Relaxed structures from a DFT study of these cases:
- bis(cyclopentadienyl)dimethylhafnium adsorbed on a full inhibitor layer of trimethoxy(propyl)silane (bound by Si(nPr)(OMe)3 → SiC6H15O3* + ½ H2; 1.9 per nm²) on bare Ru(0001)
- the reaction HfCp2Me2 → C12H15Hf* + H* (by C-H scission; HfCp2Me2 = bis(cyclopentadienyl)dimethylhafnium) at a full inhibitor layer of trimethoxy(propyl)silane (bound by Si(nPr)(OMe)3 → SiC6H15O3* + ½ H2; 1.9 per nm²) on bare Ru(0001)
- the reaction [C6H15O3Si]* + HfCp2Me2 → Me* + [C6H15O3Si]Hf(C5H5)2Me* (HfCp2Me2 = bis(cyclopentadienyl)dimethylhafnium) at a full inhibitor layer of trimethoxy(propyl)silane (bound by Si(nPr)(OMe)3 → SiC6H15O3* + ½ H2; 1.9 per nm²) on bare Ru(0001)
- bis(cyclopentadienyl)dimethylhafnium adsorbed on a full inhibitor layer of trimethoxy(propyl)silane (bound by Si(nPr)(OMe)3 → SiC6H15O3* + ½ H2; 1.9 per nm²), less one molecule per cell, on bare Ru(0001)
- the reaction HfCp2Me2 → C12H15Hf* + H* (by C-H scission; HfCp2Me2 = bis(cyclopentadienyl)dimethylhafnium) at a full inhibitor layer of trimethoxy(propyl)silane (bound by Si(nPr)(OMe)3 → SiC6H15O3* + ½ H2; 1.9 per nm²), less one molecule per cell, on bare Ru(0001)
- the reaction [C6H15O3Si]* + HfCp2Me2 → Me* + [C6H15O3Si]Hf(C5H5)2Me* (HfCp2Me2 = bis(cyclopentadienyl)dimethylhafnium) at a full inhibitor layer of trimethoxy(propyl)silane (bound by Si(nPr)(OMe)3 → SiC6H15O3* + ½ H2; 1.9 per nm²), less one molecule per cell, on bare Ru(0001)

They can include metastable forms and reference structures, such as a clean host or a free molecule. Learned potentials proposed many of the starting structures, and made any amorphous part.

A slab (C18H45O9Ru100Si3), relaxed in r2SCAN+rVV10 with the first 50 atoms held:
175
Lattice="13.485 0 0 -6.7425 11.6784 0 0 0 27.5" pbc="T T F"
Ru 0 1.557 6
Ru 2.697 1.557 6
Ru 5.394 1.557 6
Ru 8.091 1.557 6
Ru 10.788 1.557 6
Ru -1.349 3.893 6
Ru 1.348 3.893 6
Ru 4.045 3.893 6
Ru 6.742 3.893 6
Ru 9.439 3.893 6
Ru -2.697 6.229 6
Ru 0 6.229 6
Ru 2.697 6.229 6
Ru 5.394 6.229 6
Ru 8.091 6.229 6
Ru -4.046 8.564 6
Ru -1.349 8.564 6
Ru 1.348 8.564 6
Ru 4.045 8.564 6
Ru 6.742 8.564 6
Ru -5.394 10.9 6
Ru -2.697 10.9 6
Ru 0 10.9 6
Ru 2.697 10.9 6
Ru 5.394 10.9 6
Ru 1.348 0.779 8.126
Ru 4.045 0.779 8.126
Ru 6.742 0.779 8.126
Ru 9.439 0.779 8.126
Ru 12.136 0.779 8.126
Ru 0 3.114 8.126
Ru 2.697 3.114 8.126
Ru 5.394 3.114 8.126
Ru 8.091 3.114 8.126
Ru 10.788 3.114 8.126
Ru -1.349 5.45 8.126
Ru 1.348 5.45 8.126
Ru 4.045 5.45 8.126
Ru 6.742 5.45 8.126
Ru 9.439 5.45 8.126
Ru -2.697 7.786 8.126
Ru 0 7.786 8.126
Ru 2.697 7.786 8.126
Ru 5.394 7.786 8.126
Ru 8.091 7.786 8.126
Ru -4.046 10.121 8.126
Ru -1.349 10.121 8.126
Ru 1.348 10.121 8.126
Ru 4.045 10.121 8.126
Ru 6.742 10.121 8.126
Ru -0.005 1.553 10.25
Ru 2.695 1.561 10.245
Ru 5.387 1.559 10.25
Ru 8.1 1.551 10.235
Ru 10.789 1.551 10.233
Ru -1.345 3.895 10.249
Ru 9.445 3.888 10.244
Ru -2.691 6.225 10.241
Ru 8.084 6.242 10.245
Ru -1.343 8.567 10.24
Ru -5.393 10.902 10.248
Ru -2.694 10.903 10.245
Ru 1.346 3.898 10.266
Ru 4.045 3.897 10.253
Ru 6.73 3.894 10.254
Ru -0.004 6.22 10.255
Ru 2.693 6.228 10.268
Ru 5.388 6.237 10.273
Ru -4.058 8.565 10.254
Ru 1.35 8.555 10.256
Ru 4.039 8.57 10.274
Ru 6.747 8.566 10.265
Ru 0.002 10.903 10.251
Ru 2.698 10.902 10.272
Ru 5.395 10.896 10.277
Ru 1.367 0.793 12.272
Ru 4.029 0.781 12.3
Ru 6.745 0.801 12.317
Ru 12.122 0.781 12.276
Ru -0.009 3.085 12.33
Ru 2.732 3.102 12.292
Ru 5.349 3.122 12.299
Ru 8.088 3.127 12.289
Ru 10.779 3.094 12.273
Ru 4.04 5.428 12.302
Ru 6.717 5.43 12.297
Ru 9.44 5.44 12.258
Ru -2.685 7.811 12.279
Ru 0 7.78 12.275
Ru 2.685 7.765 12.29
Ru 5.365 7.8 12.333
Ru -3.999 10.143 12.277
Ru -1.374 10.129 12.28
Ru 1.317 10.061 12.328
Ru 4.026 10.151 12.339
Ru 6.795 10.155 12.338
Ru 9.384 0.82 12.367
Ru -1.402 5.451 12.356
Ru 1.363 5.466 12.359
Ru 8.109 7.736 12.373
H 7.142 0.681 14.203
C 8.242 1.04 14.224
H 7.912 3.236 14.291
H 6.83 5.565 14.383
H -2.448 7.602 14.403
C -1.75 5.532 14.511
O -0.159 3.073 14.582
H 8.554 5.202 14.58
C 8.13 7.318 14.555
O 5.426 8.102 14.561
H -0.776 9.507 14.648
O 7.244 10.06 14.62
H -4.665 11.399 14.644
H 12.143 0.234 14.697
O 1.235 9.954 14.664
H 0.629 1.214 14.774
H -2.697 5.038 14.755
O 1.099 5.396 14.842
H -0.773 7.421 14.832
C 7.763 5.882 14.925
H -4.348 7.547 14.91
O 3.735 10.702 14.852
C 8.214 2.38 14.957
H 10.357 2.669 14.97
C -1.755 6.972 15.015
H 3.444 8.149 14.996
H 4.219 6.546 15.119
H 1.619 7.364 15.113
Si 6.914 8.51 15.138
Si 2.191 11.256 15.079
H 1.75 2.52 15.224
Si -0.325 4.623 15.166
C 0.714 2.174 15.283
C 4.332 7.612 15.329
C -5.08 10.607 15.274
H -4.296 9.848 15.391
C -0.029 9.887 15.352
C 4.782 11.455 15.48
H 7.387 2.373 15.68
C 9.504 2.756 15.657
C 1.506 6.458 15.711
H -0.347 10.871 15.705
H 9.467 3.78 16.029
H 11.122 0.564 16.121
H 5.39 10.776 16.076
H 2.451 6.185 16.18
H 0.069 9.206 16.202
H 0.401 2.089 16.326
H -5.368 11.002 16.252
C 7.471 5.578 16.398
H 4.508 7.789 16.392
H 9.674 2.098 16.512
H 7.244 4.519 16.537
H 0.77 6.624 16.5
C -2.159 7.185 16.475
H -3.13 6.726 16.676
H -2.235 8.251 16.711
O 2.041 11.465 16.708
O -0.258 4.458 16.812
H 6.615 6.151 16.76
O 6.642 8.68 16.758
H 8.33 5.826 17.028
H 2.72 9.532 17.146
H -1.434 6.737 17.159
H -1.459 2.855 17.385
H -2.257 4.437 17.401
H 8.587 8.326 17.436
C -1.31 3.923 17.59
C 2.506 10.491 17.632
C 7.593 8.6 17.802
H 3.424 10.838 18.116
H 7.659 9.567 18.309
H 1.741 10.336 18.396
H 7.275 7.847 18.527
H -1.049 4.04 18.643

A slab (C30H61HfO9Ru100Si3), relaxed in r2SCAN+rVV10 with the first 50 atoms held:
204
Lattice="13.485 0 0 -6.7425 11.6784 0 0 0 30" pbc="T T F"
Ru 0 1.557 6
Ru 2.697 1.557 6
Ru 5.394 1.557 6
Ru 8.091 1.557 6
Ru 10.788 1.557 6
Ru -1.349 3.893 6
Ru 1.348 3.893 6
Ru 4.045 3.893 6
Ru 6.742 3.893 6
Ru 9.439 3.893 6
Ru -2.697 6.229 6
Ru 0 6.229 6
Ru 2.697 6.229 6
Ru 5.394 6.229 6
Ru 8.091 6.229 6
Ru -4.046 8.564 6
Ru -1.349 8.564 6
Ru 1.348 8.564 6
Ru 4.045 8.564 6
Ru 6.742 8.564 6
Ru -5.394 10.9 6
Ru -2.697 10.9 6
Ru 0 10.9 6
Ru 2.697 10.9 6
Ru 5.394 10.9 6
Ru 1.348 0.779 8.126
Ru 4.045 0.779 8.126
Ru 6.742 0.779 8.126
Ru 9.439 0.779 8.126
Ru 12.136 0.779 8.126
Ru 0 3.114 8.126
Ru 2.697 3.114 8.126
Ru 5.394 3.114 8.126
Ru 8.091 3.114 8.126
Ru 10.788 3.114 8.126
Ru -1.349 5.45 8.126
Ru 1.348 5.45 8.126
Ru 4.045 5.45 8.126
Ru 6.742 5.45 8.126
Ru 9.439 5.45 8.126
Ru -2.697 7.786 8.126
Ru 0 7.786 8.126
Ru 2.697 7.786 8.126
Ru 5.394 7.786 8.126
Ru 8.091 7.786 8.126
Ru -4.046 10.121 8.126
Ru -1.349 10.121 8.126
Ru 1.348 10.121 8.126
Ru 4.045 10.121 8.126
Ru 6.742 10.121 8.126
Ru 8.104 1.554 10.237
Ru 10.792 1.553 10.23
Ru 9.445 3.891 10.239
Ru -2.694 6.227 10.232
Ru 8.078 6.244 10.247
Ru -1.338 8.574 10.231
Ru -5.39 10.908 10.245
Ru -2.693 10.899 10.227
Ru 0.004 10.907 10.249
Ru 5.382 1.55 10.278
Ru 0 1.562 10.253
Ru 2.704 1.553 10.258
Ru -1.344 3.898 10.251
Ru 1.339 3.907 10.281
Ru 4.044 3.898 10.256
Ru 6.73 3.897 10.27
Ru -0.002 6.227 10.251
Ru 2.692 6.227 10.269
Ru 5.385 6.233 10.27
Ru -4.065 8.573 10.251
Ru 1.349 8.561 10.252
Ru 4.038 8.572 10.264
Ru 6.742 8.563 10.257
Ru 2.708 10.903 10.26
Ru 5.394 10.902 10.258
Ru 1.315 0.772 12.271
Ru 6.796 0.787 12.303
Ru 12.136 0.778 12.276
Ru -0.04 3.109 12.337
Ru 2.689 3.128 12.319
Ru 5.39 3.125 12.339
Ru 8.109 3.138 12.277
Ru 10.779 3.101 12.262
Ru 9.436 5.444 12.252
Ru -1.415 5.477 12.344
Ru 4.035 5.473 12.295
Ru 6.725 5.451 12.292
Ru -2.691 7.809 12.258
Ru -0.001 7.814 12.264
Ru 2.689 7.772 12.281
Ru 5.354 7.792 12.333
Ru -4.019 10.14 12.288
Ru -1.345 10.128 12.29
Ru 1.354 10.077 12.329
Ru 4.051 10.15 12.305
Ru 6.776 10.147 12.324
Ru 9.411 0.812 12.368
Ru 1.335 5.496 12.353
Ru 8.103 7.752 12.359
Ru 4.007 0.821 12.473
H -2.656 10.93 13.398
C 3.984 2.082 14.135
H 7.295 0.728 14.244
C 8.394 1.048 14.278
H 8.139 3.257 14.328
H -2.562 7.785 14.271
H 8.684 5.29 14.537
H 6.951 5.566 14.482
C -1.867 5.709 14.479
C 8.145 7.386 14.53
H 1.828 2.613 14.622
O -0.294 3.222 14.613
H -0.864 7.59 14.635
O 5.386 7.988 14.589
O 7.047 10.062 14.57
H 1.577 0.005 14.682
H 6.148 2.296 14.697
C 5.164 2.729 14.693
C 2.879 2.849 14.706
H 10.56 2.807 14.717
H -2.826 5.248 14.732
H -0.554 9.445 14.652
O 1.427 9.987 14.665
H 12.274 1.394 14.81
O 0.965 5.541 14.839
C -1.844 7.173 14.884
H 1.524 7.517 14.927
H -4.365 7.715 14.891
C 8.466 2.402 14.979
C 7.896 5.938 14.951
H 3.874 6.685 14.952
H -4.379 10.127 14.951
Si 6.854 8.491 15.119
C -5.294 10.701 15.146
O 3.929 10.946 15.137
Si -0.475 4.784 15.156
Si 2.329 11.294 15.202
H 3.5 8.394 15.294
C 0.153 9.924 15.33
C -0.525 2.035 15.373
C 4.787 3.893 15.436
C 3.396 3.969 15.442
C 4.259 7.613 15.375
H 0.419 1.509 15.512
C 9.827 2.743 15.534
H -0.229 10.921 15.541
C 1.298 6.698 15.613
H -2.269 11.283 15.569
H 7.742 2.442 15.801
H 5.462 4.581 15.92
H 2.795 4.729 15.905
H 5.757 11.071 16.025
H 9.807 3.696 16.063
H 10.17 1.974 16.233
H 2.169 6.487 16.238
H -5.446 10.806 16.222
H -0.953 2.278 16.347
H 0.483 6.982 16.277
C -2.189 7.535 16.331
H 0.248 9.366 16.265
C 4.721 10.982 16.332
H 4.556 7.476 16.417
H -2.275 8.62 16.447
C 7.79 5.651 16.451
H 7.708 4.579 16.644
H -3.139 7.088 16.626
C -2.52 11.568 16.593
O -0.428 4.687 16.807
O 6.652 8.607 16.752
O 2.111 11.334 16.835
Hf 3.876 2.078 16.905
H 6.918 6.138 16.895
H 4.594 10.065 16.907
H -3.334 10.926 16.936
H 11.187 0.148 16.966
H 7.044 0.663 17.035
H 8.672 6.016 16.983
H -1.428 7.178 17.028
H 0.976 3.265 17.225
H -1.664 11.326 17.243
H 6.623 2.824 17.275
H -2.431 4.87 17.345
H -4.82 8.619 17.318
C 7.926 0.373 17.608
H 1.15 0.601 17.575
C -1.468 4.549 17.75
C 7.658 8.704 17.74
C 1.667 2.74 17.862
C 5.766 2.735 17.944
H 8.383 1.283 18.011
C 1.762 1.347 18.055
H -1.554 3.506 18.076
H 7.575 9.667 18.255
H 5.62 3.722 18.398
H 0.856 11.428 18.446
H 7.526 7.908 18.476
H -1.236 5.162 18.623
C 2.653 3.358 18.664
H 2.848 4.419 18.723
H 6.049 2.054 18.755
C 2.801 1.099 18.984
H 3.136 0.13 19.32
C 3.34 2.342 19.368
H 4.156 2.491 20.057

A slab (C30H61HfO9Ru100Si3), relaxed in r2SCAN+rVV10 with the first 50 atoms held:
204
Lattice="13.485 0 0 -6.7425 11.6784 0 0 0 30" pbc="T T F"
Ru 0 1.557 6
Ru 2.697 1.557 6
Ru 5.394 1.557 6
Ru 8.091 1.557 6
Ru 10.788 1.557 6
Ru -1.349 3.893 6
Ru 1.348 3.893 6
Ru 4.045 3.893 6
Ru 6.742 3.893 6
Ru 9.439 3.893 6
Ru -2.697 6.229 6
Ru 0 6.229 6
Ru 2.697 6.229 6
Ru 5.394 6.229 6
Ru 8.091 6.229 6
Ru -4.046 8.564 6
Ru -1.349 8.564 6
Ru 1.348 8.564 6
Ru 4.045 8.564 6
Ru 6.742 8.564 6
Ru -5.394 10.9 6
Ru -2.697 10.9 6
Ru 0 10.9 6
Ru 2.697 10.9 6
Ru 5.394 10.9 6
Ru 1.348 0.779 8.126
Ru 4.045 0.779 8.126
Ru 6.742 0.779 8.126
Ru 9.439 0.779 8.126
Ru 12.136 0.779 8.126
Ru 0 3.114 8.126
Ru 2.697 3.114 8.126
Ru 5.394 3.114 8.126
Ru 8.091 3.114 8.126
Ru 10.788 3.114 8.126
Ru -1.349 5.45 8.126
Ru 1.348 5.45 8.126
Ru 4.045 5.45 8.126
Ru 6.742 5.45 8.126
Ru 9.439 5.45 8.126
Ru -2.697 7.786 8.126
Ru 0 7.786 8.126
Ru 2.697 7.786 8.126
Ru 5.394 7.786 8.126
Ru 8.091 7.786 8.126
Ru -4.046 10.121 8.126
Ru -1.349 10.121 8.126
Ru 1.348 10.121 8.126
Ru 4.045 10.121 8.126
Ru 6.742 10.121 8.126
Ru 8.105 1.55 10.226
Ru 10.794 1.555 10.234
Ru 9.449 3.891 10.242
Ru -2.686 6.227 10.242
Ru -0.003 6.228 10.244
Ru -1.342 8.571 10.229
Ru 4.041 8.573 10.25
Ru -2.692 10.894 10.231
Ru 2.7 1.55 10.25
Ru 5.384 1.548 10.275
Ru 0.003 1.564 10.253
Ru -1.344 3.903 10.258
Ru 1.337 3.905 10.268
Ru 4.046 3.894 10.256
Ru 6.731 3.897 10.267
Ru 2.695 6.225 10.252
Ru 5.388 6.232 10.263
Ru 8.084 6.246 10.252
Ru -4.066 8.57 10.264
Ru 1.346 8.563 10.258
Ru 6.745 8.563 10.267
Ru -5.394 10.907 10.253
Ru -0.004 10.901 10.261
Ru 2.704 10.902 10.255
Ru 5.39 10.902 10.258
Ru 1.321 0.77 12.272
Ru 6.809 0.776 12.323
Ru 12.127 0.774 12.281
Ru -0.032 3.134 12.346
Ru 2.681 3.138 12.324
Ru 5.388 3.138 12.333
Ru 8.106 3.133 12.275
Ru 10.781 3.11 12.265
Ru 6.729 5.448 12.289
Ru 9.442 5.447 12.258
Ru 1.352 5.492 12.299
Ru 4.019 5.469 12.289
Ru -2.689 7.82 12.277
Ru 0.006 7.802 12.277
Ru 2.683 7.761 12.278
Ru 5.346 7.792 12.332
Ru -1.363 10.106 12.298
Ru 1.357 10.076 12.341
Ru 6.746 10.15 12.342
Ru -4.026 10.151 12.285
Ru 4.044 10.151 12.285
Ru 3.978 0.806 12.449
Ru 9.433 0.797 12.368
Ru -1.382 5.479 12.378
Ru 8.087 7.748 12.38
H -1.358 11.67 13.31
C 3.955 2.092 14.082
H 7.324 0.77 14.222
C 8.425 1.101 14.238
H 8.113 3.317 14.27
H -2.564 7.76 14.28
H 6.917 5.545 14.491
C -1.865 5.696 14.515
H -4.364 9.923 14.53
C 5.168 2.722 14.616
H 8.655 5.321 14.6
C 8.06 7.396 14.569
O 5.309 7.923 14.587
O 7.027 10.071 14.647
H 12.113 1.403 14.722
H 6.128 2.236 14.651
H 1.82 2.651 14.656
C 2.875 2.879 14.683
H 10.562 2.891 14.677
O -0.332 3.198 14.654
H -2.869 5.282 14.665
H -0.872 7.59 14.702
O 1.513 10.066 14.657
H -5.022 11.553 14.776
C 8.466 2.466 14.92
H 3.519 6.978 14.866
C -1.853 7.162 14.917
H -4.451 7.733 14.926
H 1.095 8.084 14.936
C 7.835 5.944 14.986
C -5.153 10.505 15.049
H 0.358 1.31 15.068
Si 6.748 8.489 15.148
C -0.54 1.905 15.234
H 3.535 8.724 15.244
C 4.09 7.792 15.325
Si 2.203 11.416 15.337
C 4.818 3.859 15.415
C 3.433 3.959 15.446
Si -0.674 4.654 15.412
C 9.814 2.842 15.481
C 1.023 9.022 15.495
O 0.75 5.456 15.65
H -2.603 10.909 15.582
O 3.785 11.072 15.578
H 7.737 2.485 15.737
H -1.023 11.632 15.74
H -0.015 9.227 15.766
H 5.511 4.512 15.92
H 2.853 4.718 15.937
H 9.774 3.81 15.978
H -5.016 10.376 16.128
H 10.16 2.105 16.211
H -0.757 2 16.297
C -2.26 7.525 16.345
C -1.985 11.512 16.254
H 4.318 7.569 16.37
H 1.629 8.941 16.402
C 7.691 5.669 16.487
H -2.301 8.612 16.467
H 5.568 11.334 16.525
H -3.244 7.119 16.588
Hf 3.971 1.878 16.706
H 7.655 4.597 16.698
O 8.262 0.065 16.791
H 2.126 6.399 16.831
O 6.451 8.592 16.767
C 4.52 11.177 16.783
H 1.095 0.553 16.946
O -1.091 4.105 16.911
C 1.089 6.058 16.885
H 6.785 6.124 16.893
H 8.536 6.086 17.041
H 0.464 6.931 17.095
H -1.554 7.13 17.079
H 6.687 2.569 17.205
H 1.122 3.203 17.231
H -1.804 10.935 17.168
H 10.912 0.329 17.406
H 4.458 10.245 17.353
H -2.835 5.054 17.525
H 8.4 8.546 17.518
C 1.75 1.105 17.596
H 0.992 5.356 17.72
C 1.757 2.508 17.756
C 5.811 2.466 17.848
C 7.371 8.769 17.822
C -1.965 4.528 17.926
C 1.437 11.061 18.022
H 0.494 10.51 18.082
H 7.329 9.801 18.19
H 2.264 10.358 18.17
H 5.714 3.39 18.428
C 2.723 0.554 18.465
H 11.172 3.649 18.473
H 6.037 1.662 18.559
H -1.452 5.194 18.628
H 7.107 8.098 18.644
H -3.785 11.185 18.573
C 2.749 2.828 18.706
H 8.203 0.118 18.83
H 3.028 3.822 19.024
C 3.338 1.62 19.151
H 4.134 1.538 19.873

A slab (C18H45O9Ru100Si3), relaxed in r2SCAN+rVV10 with the first 50 atoms held:
175
Lattice="13.485 0 0 -6.7425 11.6784 0 0 0 27.5" pbc="T T F"
Ru 0 1.557 6
Ru 2.697 1.557 6
Ru 5.394 1.557 6
Ru 8.091 1.557 6
Ru 10.788 1.557 6
Ru -1.349 3.893 6
Ru 1.348 3.893 6
Ru 4.045 3.893 6
Ru 6.742 3.893 6
Ru 9.439 3.893 6
Ru -2.697 6.229 6
Ru 0 6.229 6
Ru 2.697 6.229 6
Ru 5.394 6.229 6
Ru 8.091 6.229 6
Ru -4.046 8.564 6
Ru -1.349 8.564 6
Ru 1.348 8.564 6
Ru 4.045 8.564 6
Ru 6.742 8.564 6
Ru -5.394 10.9 6
Ru -2.697 10.9 6
Ru 0 10.9 6
Ru 2.697 10.9 6
Ru 5.394 10.9 6
Ru 1.348 0.779 8.126
Ru 4.045 0.779 8.126
Ru 6.742 0.779 8.126
Ru 9.439 0.779 8.126
Ru 12.136 0.779 8.126
Ru 0 3.114 8.126
Ru 2.697 3.114 8.126
Ru 5.394 3.114 8.126
Ru 8.091 3.114 8.126
Ru 10.788 3.114 8.126
Ru -1.349 5.45 8.126
Ru 1.348 5.45 8.126
Ru 4.045 5.45 8.126
Ru 6.742 5.45 8.126
Ru 9.439 5.45 8.126
Ru -2.697 7.786 8.126
Ru 0 7.786 8.126
Ru 2.697 7.786 8.126
Ru 5.394 7.786 8.126
Ru 8.091 7.786 8.126
Ru -4.046 10.121 8.126
Ru -1.349 10.121 8.126
Ru 1.348 10.121 8.126
Ru 4.045 10.121 8.126
Ru 6.742 10.121 8.126
Ru 8.1 1.549 10.233
Ru 10.787 1.554 10.24
Ru 4.046 3.891 10.248
Ru 9.447 3.891 10.246
Ru -2.694 6.224 10.242
Ru 8.088 6.245 10.245
Ru -1.344 8.572 10.244
Ru -2.694 10.9 10.247
Ru 0 1.554 10.255
Ru 2.693 1.559 10.251
Ru 5.391 1.556 10.252
Ru -1.342 3.893 10.253
Ru 1.344 3.895 10.265
Ru 6.733 3.893 10.254
Ru -0.003 6.225 10.253
Ru 2.695 6.226 10.254
Ru 5.393 6.232 10.267
Ru -4.06 8.568 10.26
Ru 1.345 8.559 10.258
Ru 4.039 8.566 10.254
Ru 6.746 8.563 10.269
Ru -5.392 10.898 10.253
Ru 0.003 10.903 10.262
Ru 2.698 10.907 10.262
Ru 5.394 10.901 10.261
Ru 1.371 0.787 12.284
Ru 4.031 0.777 12.305
Ru 6.753 0.796 12.324
Ru 12.108 0.773 12.285
Ru -0.012 3.08 12.344
Ru 2.727 3.083 12.289
Ru 5.351 3.123 12.296
Ru 8.093 3.127 12.293
Ru 10.782 3.108 12.278
Ru 4.056 5.427 12.286
Ru 6.725 5.43 12.293
Ru 9.438 5.441 12.262
Ru -1.378 5.47 12.349
Ru 1.373 5.458 12.344
Ru -2.693 7.808 12.284
Ru -0.001 7.806 12.276
Ru 2.697 7.776 12.276
Ru 5.345 7.787 12.33
Ru -3.999 10.144 12.289
Ru -1.369 10.129 12.288
Ru 1.35 10.078 12.342
Ru 4.038 10.154 12.284
Ru 6.749 10.152 12.341
Ru 9.41 0.799 12.395
Ru 8.095 7.76 12.387
H 7.125 0.767 14.218
C 8.233 1.111 14.22
H 7.981 3.356 14.236
H 6.992 5.577 14.447
H -2.687 7.51 14.361
C -1.579 5.663 14.511
O -0.185 3.19 14.605
H 8.742 5.428 14.64
C 8.055 7.472 14.578
H -0.968 7.727 14.61
O 5.288 7.921 14.596
O 6.881 10.123 14.615
H 1.343 0.112 14.715
O 1.335 5.383 14.667
H 3.296 7.497 14.716
O 1.534 10.035 14.658
H -0.707 1.229 14.84
H -2.456 5.052 14.768
H 3.383 5.289 14.834
C 8.241 2.483 14.906
H 10.386 2.692 14.88
C -1.809 7.103 14.925
H 1.027 8.072 14.906
C 7.87 6.011 14.985
H -4.472 7.848 14.95
Si -0.141 4.77 15.138
Si 6.716 8.54 15.143
H -4.559 10.28 15.067
H 2.558 3.759 15.158
C -5.502 10.824 15.214
C 2.507 4.843 15.311
C 4.051 8.026 15.308
Si 2.07 11.459 15.333
H 3.768 9.072 15.401
C -0.405 2.075 15.467
C 1.017 8.997 15.488
H 7.415 2.525 15.628
C 9.556 2.817 15.588
O 3.676 11.301 15.617
H -0.003 9.236 15.794
H 0.513 1.833 16.008
H 9.565 3.842 15.961
H -1.208 2.289 16.174
H 4.154 7.555 16.289
H -5.698 10.972 16.281
H 9.732 2.153 16.44
H 2.477 5.08 16.376
C -2.097 7.37 16.401
H 1.643 8.859 16.375
C 7.629 5.713 16.468
H 7.542 4.639 16.641
H -2.361 8.421 16.562
H 5.415 11.574 16.639
O 8.047 0.011 16.77
O 0.052 4.688 16.777
H 6.705 6.181 16.814
H -2.927 6.753 16.757
O 6.441 8.683 16.766
C 4.371 11.336 16.847
H -1.221 7.142 17.014
H 8.448 6.093 17.086
H -1.964 4.424 17.271
H 4.353 10.358 17.337
H 8.43 8.646 17.406
H 10.702 0.411 17.528
C -0.966 4.429 17.723
C 7.411 8.773 17.788
C 1.334 11.009 18.006
H 2.177 10.318 18.091
H 0.408 10.442 18.141
H -0.794 3.459 18.198
H 7.341 9.75 18.278
H -0.946 5.201 18.496
H 7.227 7.997 18.534
H 8.153 0.065 18.812
